Calculated properties

## Mg$_3$Ni$_3$MnO$_8$ (space group R$\bar{3}$m)
r2SCAN+U shifted to the HSE06 gap results
direct absorption onset at α = 1 μm⁻¹: 4.21 eV
calculated absorption edge offset above E$_g$: 0.38 eV
direct absorption onset at α = 10 μm⁻¹: 4.39 eV
coefficient of direct absorption for 589 nm light: 0.00 per μm
η$_{max}$ of an ideal 0.5 μm thick solar cell (direct transitions only): 0.0 %

## RbNbO(P$_2$O$_7$) (space group P2$_1$/c)
r2SCAN shifted to the HSE06 gap results
direct absorption onset at α = 1 μm⁻¹: 5.14 eV
calculated absorption edge offset above E$_g$: 0.01 eV
direct absorption onset at α = 10 μm⁻¹: 5.21 eV
coefficient of direct absorption for 589 nm light: 0.00 per μm
η$_{max}$ of an ideal 0.5 μm thick solar cell (direct transitions only): 0.0 %

## C$_{14}$H$_{26}$N$_2$O$_{10}$ (space group P1)
r2SCAN+rVV10 shifted to the HSE06 gap results
direct absorption onset at α = 1 μm⁻¹: 6.64 eV
calculated absorption edge offset above E$_g$: 0.15 eV
direct absorption onset at α = 10 μm⁻¹: 7.68 eV
coefficient of direct absorption for 589 nm light: 0.00 per μm
η$_{max}$ of an ideal 0.5 μm thick solar cell (direct transitions only): 0.0 %

## Ca$_2$Ti$_7$O$_{16}$ (space group R$\bar{3}$)
r2SCAN shifted to the HSE06 gap results
direct absorption onset at α = 1 μm⁻¹: 4.35 eV
calculated absorption edge offset above E$_g$: 0.19 eV
direct absorption onset at α = 10 μm⁻¹: 4.49 eV
coefficient of direct absorption for 589 nm light: 0.00 per μm
η$_{max}$ of an ideal 0.5 μm thick solar cell (direct transitions only): 0.0 %

## KYMo$_2$O$_8$ (space group P$\bar{3}$m1)
r2SCAN shifted to the HSE06 gap results
direct absorption onset at α = 1 μm⁻¹: 5.63 eV
calculated absorption edge offset above E$_g$: 0.08 eV
direct absorption onset at α = 10 μm⁻¹: 5.75 eV
coefficient of direct absorption for 589 nm light: 0.00 per μm
η$_{max}$ of an ideal 0.5 μm thick solar cell (direct transitions only): 0.0 %

## silicon disulfide (SiS$_2$) (space group P2$_1$/c)
r2SCAN+rVV10 shifted to the HSE06 gap results
direct absorption onset at α = 1 μm⁻¹: 4.46 eV
calculated absorption edge offset above E$_g$: 0.38 eV
direct absorption onset at α = 10 μm⁻¹: 4.81 eV
coefficient of direct absorption for 589 nm light: 0.00 per μm
η$_{max}$ of an ideal 0.5 μm thick solar cell (direct transitions only): 0.0 %

## C12H6N2O4Pb (space group Pmn21)
r2SCAN+rVV10 shifted to the HSE06 gap results
direct absorption onset at α = 1 μm⁻¹: 3.42 eV
calculated absorption edge offset above E$_g$: 0.25 eV
direct absorption onset at α = 10 μm⁻¹: 3.77 eV
coefficient of direct absorption for 589 nm light: 0.00 per μm
η$_{max}$ of an ideal 0.5 μm thick solar cell (direct transitions only): 1.7 %

## CsLiUBr$_6$ (space group P$\bar{3}$1c)
r2SCAN+U shifted to the HSE06 gap results
direct absorption onset at α = 1 μm⁻¹: 3.14 eV
calculated absorption edge offset above E$_g$: 0.01 eV
direct absorption onset at α = 10 μm⁻¹: 4.62 eV
coefficient of direct absorption for 589 nm light: 0.00 per μm
η$_{max}$ of an ideal 0.5 μm thick solar cell (direct transitions only): 0.8 %